First-principles data

gaseous SnFI2⁻, singlet, anion of: fluorodiiodotin | ωB97X-D3(BJ) | zero-point energy 0.072 eV
RuO(OH)* fragmentation step giving RuO* + OH* on an Ru(10$\bar{1}$5) slab | rev-vdW-DF2 (remark: the barrier may be too low, as DFT didn't follow the whole path) | Ru-O distance in the transition state (breaking bond) 2.61 Å | magnitude of the transition state's imaginary frequency (rigid slab) 173 cm-1 | net Bader charge on the adsorbate in the transition state -1.00 e | zero-point correction to the forward barrier -0.02 eV
InGaZnO$_{4}$ in a low-density amorphous state at 4.75 g/cm³, O atom (bonded to 1 In, 1 Ga and 2 Zn; 3.37 Å from the defect) at an O vacancy (charge +2; the missing O was bonded to 1 Ga and 2 Zn; nearest metals Ga at 2.5 Å, Zn at 2.8 Å, Zn at 2.9 Å, In at 3.0 Å and Ga at 3.7 Å) | r2SCAN (remark: such values missed their lab check; a learned potential made the glass) | quadrupole coupling C_Q of ¹⁷O 3.11 MHz | field-gradient asymmetry η 0.42
amorphous SiO$_{2}$ slab terminated by 4.1 F per nm², reaction F* + HfCl4 → Cl* + HfFCl3, 1.45 nm² supercell | optB88-vdW//r2SCAN+rVV10 (remark: not checked against measurements; one patch of a glass that a learned potential made; the slab has a lower form) | reaction energy (from the separated reactants to the adsorbed products) -0.19 eV | reaction energy (from the separated reactants to the separated products) 0.28 eV | desorption energy of the gaseous product 0.47 eV
bare Mo(110), ordered monolayer of the alkyne C10H18 (R-C≡CH → RCC* + ½ H2, R = octyl), 3.58 molecules per nm², 1 per cell | optB88-vdW on rev-vdW-DF2 geometries (remark: not checked against measurements; noisy by about 0.05 eV) | work function of the uncoated surface 4.85 eV
the gas-phase dissociation SiH(NiPr2)⁻ → SiH⁻ + NiPr2 | ωB97M-V//ωB97X-D3(BJ) (remark: not checked against measurements; more diffuse functions might bind the anion more) | dissociation energy at 0 K 2.93 eV
the reaction AlH2(Me-amd)* → AlH(Me-amd)* + H* on Al/Rh-terminated RhAl(110), Me-amd: N,N'-dimethylacetamidinate | r2SCAN+rVV10//rev-vdW-DF2 (remark: this method puts whole depositions too far uphill) | reaction energy (each species adsorbed separately) -0.03 eV
bare (100) face of TiN, reaction [C4H9S]* + Mo(NtBu)2(NMe2)2 → NMe2* + [C4H9S]Mo(NtBu)2(NMe2) (Mo(NtBu)2(NMe2)2 = bis(tert-butylimido)bis(dimethylamido)molybdenum) at a full inhibitor layer of butanethiol (bound by BuSH → C4H9S* + ½ H2; 5.6 per nm²), 1.78 nm² surface unit cell, gas-phase pressure of 10 Pa | transition-state theory on rev-vdW-DF2//r2SCAN+rVV10 (remark: not checked against measurements; from a constrained structure, not a true saddle; the final products' energy is unknown; the reference layer relaxed to a lower form; with estimated vibrations) | log10 of the net rate per site in s⁻¹, ignoring competing reactions (150 °C) -105.5 | log10 of the net rate per site in s⁻¹, ignoring competing reactions (250 °C) -86.8 | log10 of the net rate per site in s⁻¹, ignoring competing reactions (350 °C) -74.0
the reaction 3 Ir(acac)(CO)2(g) + 5 SiH3N(CH3)2(g) → Ir3Si5(s) + 3 CH3C(O)CHCCH2(g) + 2 CH3NCH2(g) + 3 HCN(g) + 9 CO(g) + 35/2 H2(g), acac: acetylacetonate | ωB97M-V with measured sublimation enthalpies and rev-vdW-DF2's formation energy of the solid (remark: this method missed its lab check) | reaction enthalpy at 298 K 14.34 eV
the reaction CHNH2* → CNH2* + H* on Si-terminated Mo3Si(110) | r2SCAN+rVV10//rev-vdW-DF2 (remark: the same calculation in rev-vdW-DF2 missed its lab check) | activation barrier from the adsorbed reactant 1.09 eV
an isolated pair of neutral Ga and Sr atoms, lowest electronic state found, classical scattering by the repulsive part of the potential, by centre-of-mass energy | scalar-relativistic r2SCAN (remark: not checked against measurements) | momentum-transfer cross section (at 100 eV) 4.30 Å² | momentum-transfer cross section (at 300 eV) 2.58 Å² | momentum-transfer cross section (at 1000 eV) 1.41 Å² | momentum-transfer cross section (at 3000 eV) 0.744 Å²
In/Ta co-substituted Pca2₁ ZrO$_{2}$ (In on 6.25% of cation sites, Ta on 6.25% of cation sites), σ = 0, single SQS configuration, Zr$_{28}$In$_{2}$Ta$_{2}$O$_{64}$ | HSE06 (remark: not checked against measurements) | calculated band gap (counting any defect levels) 5.34 eV